Computed values

ωB97M-V/SMD//B3LYP-D4 gives the third transition state in the aqueous cleavage of the Si-N bond of Si(NH2)3-NHSiF3 (a cluster model of silicon nitride) by water (3 further explicit waters, in pure water, associative path; at this point: Si-N breaks) a WBI(Si–N_leaving) of 0.11, an intrinsic atomic orbital (IAO) charge on the Si center of 1.80 e and an IAO partial charge of the leaving nitrogen atom of -1.26 e.
ωB97M-V/SMD//B3LYP-D4 gives the second intermediate in the aqueous cleavage of the Si-N bond of Si(OH)2-NH in the ring Si(OH)2NH(SiH2NH)3 (a cluster model of silicon nitride) by HF (3 further explicit waters, etchant at 1 mol/L, associative path; at this point: adduct) a WBI(Si–N_leaving) of 0.41, an intrinsic atomic orbital (IAO) charge on the Si center of 1.84 e, an IAO partial charge of the leaving nitrogen atom of -0.95 e and a Si-F WBO (newly formed bond) of 0.48.
ωB97M-V/SMD//B3LYP-D4 gives the transition state in the aqueous cleavage of the Si-N bond of Si(CH3)3-NHSiH3 (a cluster model of SiCN) by water (helped by H3PO4) (3 further explicit waters, etchant at 1 mol/L, direct path with no adduct; at this point: Si-O forms, Si-N breaks and H transfer) a WBI(Si–N_leaving) of 0.12, an intrinsic atomic orbital (IAO) charge on the Si center of 1.52 e, an IAO partial charge of the leaving nitrogen atom of -0.99 e and a WBI of the forming Si–O bond of 0.50.
ωB97M-V/SMD//B3LYP-D4 predicts that the third intermediate in the aqueous cleavage of the Si-N bond of Si(NH2)2F-NHSiH3 (a cluster model of silicon nitride) by water (helped by H2PO4⁻) (3 further explicit waters, etchant at 1 mol/L, associative path; at this point: adduct) has a WBI(Si–N_leaving) of 0.71, an intrinsic atomic orbital (IAO) charge on the Si center of 1.81 e, an IAO partial charge of the leaving nitrogen atom of -1.16 e and a Si-O WBO (newly formed bond) of 0.71.
ωB97M-V/SMD//B3LYP-D4 predicts that the second intermediate in the aqueous cleavage of the Si-N bond of Si(SiH3)(NH2)2-NHSiH3 (a cluster model of silicon-rich nitride) by water (3 further explicit waters, in pure water, associative path; at this point: adduct) has a WBI(Si–N_leaving) of 0.43, an intrinsic atomic orbital (IAO) charge on the Si center of 1.39 e, an IAO partial charge of the leaving nitrogen atom of -0.95 e and a Si-O WBO (newly formed bond) of 0.77.
ωB97M-V/SMD//B3LYP-D4 gives the second transition state in the aqueous cleavage of the Si-N bond of Si(OH)3-N(SiH3)2 (a cluster model of silicon nitride) by acid hydrolysis with H3O⁺ (3 further explicit waters, etchant at 1 mol/L, associative path; at this point: Si-N breaks and H transfer) a WBI(Si–N_leaving) of 0.21, an intrinsic atomic orbital (IAO) charge on the Si center of 1.90 e and an IAO partial charge of the leaving nitrogen atom of -1.13 e.
ωB97M-V/SMD//B3LYP-D4 predicts that the first intermediate on the Si–N cleavage pathway for HF$_{2}$⁻ attack on the SiN_x model cluster Si(NH$_{2}$)(OH)$_{2}$-NHSiH$_{3}$ in water (3 further explicit waters, etchant at 1 mol/L, associative path; at this point: adduct) has a WBI(Si–N_leaving) of 0.75, an intrinsic atomic orbital (IAO) charge on the Si center of 1.85 e, an IAO partial charge of the leaving nitrogen atom of -1.19 e and a Si-F WBO (newly formed bond) of 0.48.
ωB97M-V/SMD//B3LYP-D4 predicts that the second intermediate in the aqueous cleavage of the Si-N bond of SiF-NH at a corner of the cage Si4(NH)6, whose other corners bear H (a cluster model of silicon nitride) by F⁻ (3 further explicit waters, etchant at 1 mol/L, associative path; at this point: adduct) has a WBI(Si–N_leaving) of 0.41, an intrinsic atomic orbital (IAO) charge on the Si center of 1.85 e and an IAO partial charge of the leaving nitrogen atom of -0.98 e.
ωB97M-V/SMD//B3LYP-D4 gives the first intermediate in the aqueous cleavage of the Si-N bond of Si(NH2)3-NHSiF3 (a cluster model of silicon nitride) by acid hydrolysis with H3O⁺ (3 further explicit waters, etchant at 1 mol/L, associative path; at this point: adduct) a WBI(Si–N_leaving) of 0.68, an intrinsic atomic orbital (IAO) charge on the Si center of 1.73 e, an IAO partial charge of the leaving nitrogen atom of -1.21 e and a Si-O WBO (newly formed bond) of 0.41.
ωB97M-V/SMD//B3LYP-D4 predicts that intermediate 2 of the Si(NH$_{2}$)$_{2}$F-N(SiH$_{3}$)$_{2}$ + H$_{3}$PO$_{4}$ reaction (Si–N cleavage, aqueous, silicon nitride cluster model) (3 further explicit waters, etchant at 1 mol/L, associative path; at this point: adduct) has a WBI(Si–N_leaving) of 0.72, an intrinsic atomic orbital (IAO) charge on the Si center of 1.85 e, an IAO partial charge of the leaving nitrogen atom of -1.34 e and a Si-O WBO (newly formed bond) of 0.69.
ωB97M-V/SMD//B3LYP-D4 gives the second transition state in the aqueous cleavage of the Si-N bond of SiF3-NHSiH3 (a cluster model of silicon nitride) by F⁻ with NH4⁺ (3 further explicit waters, etchant at 1 mol/L, its parts already together, associative path; at this point: Si-O forms) a WBI(Si–N_leaving) of 0.72, an intrinsic atomic orbital (IAO) charge on the Si center of 1.97 e, an IAO partial charge of the leaving nitrogen atom of -1.20 e and a WBI of the forming Si–O bond of 0.14.
ωB97M-V/SMD//B3LYP-D4 gives the second transition structure in the reaction where HCl cleaves the Si–N bond of Si(NH$_{2}$)$_{2}$(OH)–NHSiH$_{3}$ (a molecular model of silicon nitride) in water (3 further explicit waters, etchant at 1 mol/L, its parts already together, associative path; at this point: 3 H transfers) a WBI(Si–N_leaving) of 0.59, an intrinsic atomic orbital (IAO) charge on the Si center of 1.77 e and an IAO partial charge of the leaving nitrogen atom of -1.13 e.
ωB97M-V/SMD//B3LYP-D4 predicts that the sixth transition state in the aqueous cleavage of the Si-N bond of Si(NH2)2F-NHSiH3 (a cluster model of silicon nitride) by acid hydrolysis with H3O⁺ (6 further explicit waters, etchant at 1 mol/L, associative path; at this point: 2 H transfers) has a WBI(Si–N_leaving) of 0.59, an intrinsic atomic orbital (IAO) charge on the Si center of 1.80 e and an IAO partial charge of the leaving nitrogen atom of -1.12 e.
ωB97M-V/SMD//B3LYP-D4 gives the first intermediate (INT1) in the aqueous reaction of HF with Si(NH$_{2}$)(OH)$_{2}$-N(SiH$_{3}$)$_{2}$ (silicon nitride cluster model, Si-N scission) (3 further explicit waters, etchant at 1 mol/L, associative path; at this point: adduct) a WBI(Si–N_leaving) of 0.65, an intrinsic atomic orbital (IAO) charge on the Si center of 1.86 e, an IAO partial charge of the leaving nitrogen atom of -1.35 e and a Si-F WBO (newly formed bond) of 0.51.
ωB97M-V/SMD//B3LYP-D4 predicts that the first transition state in the aqueous cleavage of the Si-N bond of Si(OSiH3)2(OH)-NHSiH3 (a cluster model of silicon oxynitride) by HF (3 further explicit waters, etchant at 1 mol/L, associative path; at this point: Si-F forms and H transfer) has a WBI(Si–N_leaving) of 0.79, an intrinsic atomic orbital (IAO) charge on the Si center of 1.85 e, an IAO partial charge of the leaving nitrogen atom of -1.19 e and a WBI of the forming Si–F bond of 0.22.
ωB97M-V/SMD//B3LYP-D4 gives the first transition state in the aqueous cleavage of the Si-N bond of Si(OH)3-NH2 (a cluster model of silicon nitride) by water (2 further explicit waters, in pure water, associative path; at this point: Si-O forms and 2 H transfers) a WBI(Si–N_leaving) of 0.45, an intrinsic atomic orbital (IAO) charge on the Si center of 1.85 e, an IAO partial charge of the leaving nitrogen atom of -0.76 e and a WBI of the forming Si–O bond of 0.39.
ωB97M-V/SMD//B3LYP-D4 predicts that the fifth transition state in the aqueous cleavage of the Si-N bond of SiF3-N(SiH3)2 (a cluster model of silicon nitride) by H2SO4 (3 further explicit waters, etchant at 1 mol/L, its parts already together, associative path; at this point: Si-N breaks) has a WBI(Si–N_leaving) of 0.08, an intrinsic atomic orbital (IAO) charge on the Si center of 2.00 e and an IAO partial charge of the leaving nitrogen atom of -1.16 e.
ωB97M-V/SMD//B3LYP-D4 gives the second transition state in the aqueous cleavage of the Si-N bond of Si(NHSiH3)3-NH2 (a cluster model of silicon nitride) by HF with HCl (3 further explicit waters, etchant at 1 mol/L, its parts already together, associative path; at this point: H transfer) a WBI(Si–N_leaving) of 0.45, an intrinsic atomic orbital (IAO) charge on the Si center of 1.75 e and an IAO partial charge of the leaving nitrogen atom of -0.77 e.
ωB97M-V/SMD//B3LYP-D4 predicts that the intermediate in the aqueous cleavage of the Si-N bond of Si(NH2)3-NH2 (a cluster model of silicon nitride) by H2O2 (keeping its O-O bond) (3 further explicit waters, etchant at 1 mol/L, associative path; at this point: adduct) has a WBI(Si–N_leaving) of 0.40, an intrinsic atomic orbital (IAO) charge on the Si center of 1.72 e, an IAO partial charge of the leaving nitrogen atom of -0.76 e and a Si-O WBO (newly formed bond) of 0.51.
ωB97M-V/SMD//B3LYP-D4 gives the intermediate in the aqueous cleavage of the Si-N bond of Si(OH)3-NH2 (a cluster model of silicon nitride) by H2PO4⁻ (3 further explicit waters, etchant at 1 mol/L, associative path; at this point: adduct) a WBI(Si–N_leaving) of 0.41, an intrinsic atomic orbital (IAO) charge on the Si center of 1.85 e and an IAO partial charge of the leaving nitrogen atom of -0.77 e.
ωB97M-V/SMD//B3LYP-D4 gives the first transition state for cleavage of the Si–N bond in the SiCN cluster model Si(NH$_{2}$)$_{3}$-NHSi(CH$_{3}$)$_{3}$ by OH⁻ in aqueous solution (3 further explicit waters, etchant at 1 mol/L, associative path; at this point: Si-O forms) a WBI(Si–N_leaving) of 0.73, an intrinsic atomic orbital (IAO) charge on the Si center of 1.69 e, an IAO partial charge of the leaving nitrogen atom of -1.15 e and a WBI of the forming Si–O bond of 0.21.
ωB97M-V/SMD//B3LYP-D4 predicts that the fourth transition state in the aqueous cleavage of the Si-N bond of Si(NH2)F2-NH2 (a cluster model of silicon nitride) by H3PO4 (3 further explicit waters, etchant at 1 mol/L, associative path; at this point: Si-O forms) has a WBI(Si–N_leaving) of 0.52, an intrinsic atomic orbital (IAO) charge on the Si center of 1.96 e, an IAO partial charge of the leaving nitrogen atom of -0.77 e and a WBI of the forming Si–O bond of 0.07.
ωB97M-V/SMD//B3LYP-D4 predicts that TS2 for HF-assisted Si–N hydrolysis of Si(OH)$_{3}$-NH$_{2}$ (Si3N4 cluster model) in water (3 further explicit waters, etchant at 1 mol/L, associative path; at this point: Si-N breaks and H transfer) has a WBI(Si–N_leaving) of 0.20, an intrinsic atomic orbital (IAO) charge on the Si center of 1.90 e and an IAO partial charge of the leaving nitrogen atom of -0.82 e.
ωB97M-V/SMD//B3LYP-D4 gives the third intermediate in the aqueous cleavage of the Si-N bond of Si(NHSiH3)2(OH)-NHSiH3 (a cluster model of silicon nitride) by water (helped by NH3) (3 further explicit waters, etchant at 1 mol/L, associative path; at this point: adduct) a WBI(Si–N_leaving) of 0.36, an intrinsic atomic orbital (IAO) charge on the Si center of 1.75 e and an IAO partial charge of the leaving nitrogen atom of -0.94 e.
ωB97M-V/SMD//B3LYP-D4 predicts that the second transition structure in the reaction where H$_{3}$PO$_{4}$ cleaves the Si–N bond of Si(OH)$_{2}$F–NHSiH$_{3}$ (a molecular model of silicon nitride) in water (3 further explicit waters, etchant at 1 mol/L, associative path; at this point: H transfer) has a WBI(Si–N_leaving) of 0.64, an intrinsic atomic orbital (IAO) charge on the Si center of 1.89 e and an IAO partial charge of the leaving nitrogen atom of -1.11 e.
ωB97M-V/SMD//B3LYP-D4 predicts that the third intermediate in the aqueous cleavage of the Si-N bond of Si(NH2)(OH)2-NHSiH3 (a cluster model of silicon nitride) by acid hydrolysis with H3O⁺ (3 further explicit waters, etchant at 1 mol/L, associative path; at this point: adduct) has a WBI(Si–N_leaving) of 0.42, an intrinsic atomic orbital (IAO) charge on the Si center of 1.84 e and an IAO partial charge of the leaving nitrogen atom of -0.93 e.
ωB97M-V/SMD//B3LYP-D4 gives the first transition state in the aqueous cleavage of the Si-N bond of Si(OH)3-NH2 (a cluster model of silicon nitride) by water (helped by H2PO4⁻) (3 further explicit waters, etchant at 1 mol/L, associative path; at this point: Si-O forms and 2 H transfers) a WBI(Si–N_leaving) of 0.44, an intrinsic atomic orbital (IAO) charge on the Si center of 1.85 e, an IAO partial charge of the leaving nitrogen atom of -0.76 e and a WBI of the forming Si–O bond of 0.36.
ωB97M-V/SMD//B3LYP-D4 predicts that the second intermediate in the aqueous cleavage of the Si-N bond of Si(OSiH3)2(OH)-NHSiH3 (a cluster model of silicon oxynitride) by OH⁻ (3 further explicit waters, etchant at 1 mol/L, associative path; at this point: adduct) has a WBI(Si–N_leaving) of 0.36, an intrinsic atomic orbital (IAO) charge on the Si center of 1.83 e and an IAO partial charge of the leaving nitrogen atom of -0.93 e.
ωB97M-V/SMD//B3LYP-D4 predicts that the second transition state in the aqueous cleavage of the Si-N bond of SiF3-N(SiH3)2 (a cluster model of silicon nitride) by F⁻ with NH4⁺ (3 further explicit waters, etchant at 1 mol/L, its parts already together, associative path; at this point: Si-O forms) has a WBI(Si–N_leaving) of 0.69, an intrinsic atomic orbital (IAO) charge on the Si center of 1.97 e, an IAO partial charge of the leaving nitrogen atom of -1.32 e and a WBI of the forming Si–O bond of 0.08.
ωB97M-V/SMD//B3LYP-D4 gives the fifth transition state in the aqueous cleavage of the Si-N bond of Si(NH2)2(OH)-NHSiH3 (a cluster model of silicon nitride) by two HF (3 further explicit waters, etchant at 1 mol/L, its parts already together, associative path; at this point: H transfer) a WBI(Si–N_leaving) of 0.41, an intrinsic atomic orbital (IAO) charge on the Si center of 1.85 e and an IAO partial charge of the leaving nitrogen atom of -0.94 e.
ωB97M-V/SMD//B3LYP-D4 predicts that the first intermediate (INT1) in the aqueous reaction of H$_{3}$PO$_{4}$ with Si(NHSiH$_{3}$)$_{2}$(NH$_{2}$)-NHSiH$_{3}$ (silicon nitride cluster model, Si-N scission) (3 further explicit waters, etchant at 1 mol/L, associative path; at this point: adduct) has a WBI(Si–N_leaving) of 0.67, an intrinsic atomic orbital (IAO) charge on the Si center of 1.71 e, an IAO partial charge of the leaving nitrogen atom of -1.15 e and a Si-O WBO (newly formed bond) of 0.46.
ωB97M-V/SMD//B3LYP-D4 gives the second transition state in the aqueous cleavage of the Si-N bond of Si(NHSiH3)2(OH)-NHSiH3 (a cluster model of silicon nitride) by F⁻ with NH4⁺ (3 further explicit waters, etchant at 1 mol/L, its parts already together, associative path; at this point: Si-N breaks) a WBI(Si–N_leaving) of 0.15, an intrinsic atomic orbital (IAO) charge on the Si center of 1.84 e and an IAO partial charge of the leaving nitrogen atom of -0.99 e.